DFT results

r2SCAN+D4 gives C2N2SeS2 (Pnma, orthorhombic) a formation energy of 0.42 eV per atom. r2SCAN+U gives RbPdVF6 (F-43m, cubic) a formation energy of -2.57 eV per atom.